r2SCAN on r2SCAN+rVV10 geometries run on slab model of the orthorhombic Pbcn ZrO2 (110) surface (free-standing, 6 cation layers), indexed on a 5.0 × 5.6 × 5.2 Å cell, bare, held to its symmetry (remark: not checked against measurements; the Pbcn crystal isn't quite a minimum; keeps its phase only while its symmetry is held) finished: surface energy (mean of both faces) = 1.52 J/m², energy relative to the bulk monoclinic (P21/c) phase = 434.0 meV per cation, magnitude of the difference between its faces' vacuum levels = 0.00 eV
PBEsol on r2SCAN+rVV10 geometries run on unsupported (112) nanosheet comprising 8 cationic layers of t-Hf0.5Zr0.5O2 (P42/nmc), indexed on a 3.6 × 3.6 × 5.2 Å cell, Hf and Zr in alternate planes, with 1 × (O replaced by 2 F) on each face per 37 Å² cell (remark: not checked against measurements; it may have no barrier to the lower form; only metastable) finished: surface energy (mean of both faces, relative to the crystal and free HF and H2O at 0 K) = 0.30 J/m², energy relative to the bulk monoclinic (P21/c) phase and free HF and H2O at 0 K = 193.0 meV per cation, magnitude of the difference between its faces' vacuum levels = 0.20 eV
PBEsol run on Pt (Fm-3m, cubic), (3 -1 1) face, unreconstructed, vicinal to (100) (remark: not checked against measurements) finished: surface energy = 2.20 J/m²